| Formula | Space group | Case | Method | Remark | Result |
|---|---|---|---|---|---|
| wurtzite gallium nitride | P63mc, #186 | Ga-site Ni, charge state -1, 2 unpaired electrons, free-carrier scattering neglected, defect concentration 1 × 10²⁰ cm⁻³ | PBEsol (partly with r²SCAN force constants) + T-matrix and Boltzmann transport | the same calculation in r2SCAN missed its lab check on dopants that give free carriers; leaves out scattering by the defect's spin or reorientation; from a small supercell, whose images affect the defect strongly; sensitive to a small gap between the defect's levels | mean phonon-defect scattering rate from the mass change alone (1 THz) 0.0012 ns⁻¹; mean phonon-defect scattering rate from the mass change alone (1.5 THz) 0.0063 ns⁻¹; mean phonon-defect scattering rate from the mass change alone (2 THz) 0.021 ns⁻¹; mean phonon-defect scattering rate from the mass change alone (3 THz) 0.13 ns⁻¹; mean phonon-defect scattering rate from the mass change alone (4 THz) 0.70 ns⁻¹; mean phonon-defect scattering rate from the mass change alone (6 THz) 3.9 ns⁻¹ |
| zinc-blende GeSi | F-43m | Fe on Si's site, ordered model, charge -2, 4 unpaired electrons, no free-carrier scattering, 1e20 defects/cm³ | r²SCAN + T-matrix and Boltzmann transport | this method missed its lab check on dopants that give free carriers; leaves out scattering by the defect's spin or reorientation; the real, disordered material conducts heat much less well | mean phonon-defect scattering rate from the mass change alone (0.5 THz) 0.0014 ns⁻¹; mean phonon-defect scattering rate from the mass change alone (1 THz) 0.025 ns⁻¹; mean phonon-defect scattering rate from the mass change alone (1.5 THz) 0.16 ns⁻¹; mean phonon-defect scattering rate from the mass change alone (2 THz) 0.75 ns⁻¹; mean phonon-defect scattering rate from the mass change alone (3 THz) 8.7 ns⁻¹; mean phonon-defect scattering rate from the mass change alone (4 THz) 5.4 ns⁻¹ |